Calculated properties

Task: estimate the HSE06 result for hexagonal Y₃NiIn₂Ga₃ (P6̄2m).
Answer: electronic DOS in a window of about ±0.2 eV centered on the Fermi energy 0.307 states/eV per atom

Task: estimate the HSE06 result for a (100)-oriented surface of tetragonal ScZrTe (P4/nmm) (12.2-Å-thick slab) (remark: doubtful: it includes the strain energy of another functional's geometry).
Answer: surface energy per unit area 1.1 J m⁻²

Task: estimate the HISS result for a (010)-oriented surface of orthorhombic TiCoNi₂Al₂ (Cmmm) (12.4-Å-thick slab) (remark: doubtful: it includes the strain energy of another functional's geometry).
Answer: surface energy per unit area 1.5 J m⁻²

Task: estimate the HSE06 result for a (010)-oriented surface of orthorhombic MgInBr₃ (Pnma) (7.8-Å-thick slab).
Answer: surface energy per unit area 0.1 J m⁻²

Q: What does PBEsol give for Co substituting for Ta in A15 Ta3Au (Pm-3n) (1 in 24)?
A: The electronic DOS in a window of about ±0.4 eV centered on the Fermi energy is 1.041 states/eV per atom.

Task: estimate the HSE06 result for Pb substituting for Si (site 2 of 3) in La2Pt3SnSi4 (C222) (1 in 12) (remark: doubtful: it includes the strain energy of another functional's geometry).
Answer: substitution energy 2.2 eV

Task: estimate the r²SCAN+D3(BJ) result for V_Ga⁰ (site 3 of 3) in trigonal ordered In₀.₁₂₅Ga₀.₃₇₅Al₀.₅Se (P3m1) (calculated in a cell of 48 atoms).
Answer: average outward displacement of the defect's nearest neighbors -0.697 angstrom and maximum displacement of a host atom from its unrelaxed position 2.295 angstrom

Q: What does r²SCAN+rVV10 give for a (010)-oriented surface of orthorhombic Ni₂Si (Pmmn) (5.6-Å-thick slab)?
A: The calculated E_gap is 0.0 eV.
Measurements on bulk Ni2Si (Pnma) find a band gap of 0 eV (metallic, no gap).

Q: What does LDA give for a (101̄0)-oriented surface of hexagonal ordered Sn₀.₅Ge₀.₅ (P6₃mc) (slab thickness 3.7 Å, H-passivated)?
A: The ionization potential (IP) is 5.0 eV.

Task: estimate the AM05 result for a (112̄0)-oriented surface of hexagonal CaAuP (P6₃/mmc) (6.3-Å-thick slab) (remark: doubtful: the gap is so narrow that the bands may be crossed or inverted).
Answer: calculated E_gap 0.1 eV

Task: estimate the MACE-MPA-0 (machine-learned potential) result for a (110)-oriented surface of tetragonal Y₃PSb₂ (I4/mmm) (11.9-Å-thick slab).
Answer: surface energy per unit area 0.5 J m⁻²

Task: estimate the r²SCAN+rVV10 result for V_N⁰ in hexagonal ZnPbTi₄N₂ (P6̄m2) (calculated in a cell of 32 atoms).
Answer: average outward displacement of the defect's nearest neighbors 0.028 angstrom and maximum displacement of a host atom from its unrelaxed position 0.056 angstrom